First-principles data

Zr3O(11-20) slab (P6322), 5.6 Å film by DFT-r2SCAN => surface energy 2.2 J/m2
Co2RuMo3Si3(11-20) slab (P3m1), 5.9 Å film by DFT-HSE06 => calculated band gap 0.0 eV
Co7Rh3(110) slab (Amm2), 7.8 Å film by GAM => work function 4.3 eV
HfSb2 (I4/mcm) by r2SCAN+SOC => density of states within about 0.4 eV of the Fermi level 0.288 states/eV per atom
TiBr2I (Cmcm) by rev-vdW-DF2 => lattice constant a 11.44 Å, lattice constant b 7.018 Å, lattice constant c 6.033 Å, density 4.590 g/cm³, mean distance to the nearest neighbour 2.620 Å, mean distance from Br to its 2 nearest neighbours 2.568 Å
MnFeCoPd (P4mm) by DFT-PBEsol => density of states within about 0.2 eV of the Fermi level 1.233 states/eV per atom, mean Fermi velocity 2.055 10⁵ m/s, spin polarisation near the Fermi level 36.17 %, shear modulus (Hill average) 77.89 GPa, Young's modulus (Hill average) 205.9 GPa, elastic constant C11 303.0 GPa
hexagonal diamond silicon by DFT-PBEsol => lattice constant a 3.830 Å, lattice constant c 6.332 Å; vs experiment: a = 3.8, c = 6.28 Å (Si(IV), hexagonal hP4, 293 K, metastable phase)
C15 Co2Ta (Fd-3m), Al_Co center, 1 in 16 by DFT (LDA) => density of states within about 0.4 eV of the Fermi level 1.441 states/eV per atom, net spin moment of the cell 0.010 μB, largest spin moment on one atom 0.001 μB
RbNaMg2P2 (P4mm), Sr substituting for Rb, 1 in 8 by DFT-r2SCAN => lattice constant a 4.381 Å, lattice constant c 7.697 Å, mean distance from the doped site to its 13 nearest neighbours 3.562 Å, change in volume per atom -2.280 %
NpO2F2 (R-3m), sheet, 1 layer by r2SCAN+rVV10 => cleavage energy 0.2 J/m2
CoCaTeO6 (P312) by DFT-r2SCAN (remark: doubtful) => density of states within about 0.4 eV of the Fermi level 0.205 states/eV per atom
ZrHfCa2Sb4 (P2/m), As_Sb center (next to 3 Ca, 1 Hf and 2 Zr), 1 in 16 by DFT-HSE06 => substitution energy -0.6 eV
Ba3Cr2S6 (R-3c), As substituting for S, 1 in 24 by DFT-HSE06 (remark: not the ground state) => calculated widest gap near the Fermi level 1.296 eV, calculated gap between filled and empty levels 1.296 eV, net spin moment of the cell 23 μB, largest spin moment on one atom 3.162 μB
Cd2BeSeTe2(100) slab (Imm2), 8.4 Å film by DFT-HSE06 => electron affinity 3.4 eV
CdCo2F6 (P-31m), (10-10) surface, 4.5 Å film by DFT-HSE06 => ionization energy 7.2 eV
HfSc4N4 (I4/m) by MS-PBEl => density of states within about 0.4 eV of the Fermi level 0.319 states/eV per atom
B2 RuAl (Pm-3m), Au substituting for Al, 1 in 16 by DFT-HSE06 => density of states within about 0.4 eV of the Fermi level 0.576 states/eV per atom
Ti3ZnC2 (P63/mmc), Mg substituting for Ti (3-fold site), 1 in 24 by DFT-PBEsol => substitution energy 2.2 eV
Au6Pd (P4/mmm), neutral Va_Pd center, 28-atom cell by DFT-r2SCAN => mean outward shift of the defect site's first shell of neighbours -0.036 Å, largest shift of a host atom 0.069 Å
Sn2CuPd5 (Pbam), neutral Va_Pd center (site 1 of 3), 32-atom cell by DFT (LDA) => density of states within about 0.4 eV of the Fermi level 0.379 states/eV per atom
CdZn3Te4 (R3m), neutral Cu interstitial, 32-atom cell, from the pure elements by AM05 (remark: doubtful: it includes the strain energy of another functional's geometry) => formation energy 1.8 eV
Mg2AgGaSe4 (I-42m) by DFT-r2SCAN => volume 26 Å³/atom
CaOCl, neutral Va_Cl center in a sheet, 24-atom cell, from the pure elements by SevenNet-l3i5+D3(BJ) (machine-learned potential) => formation energy 3.0 eV
GaAlTe2 (Cm) by HSE06+D3(BJ) => formation energy -0.4 eV/atom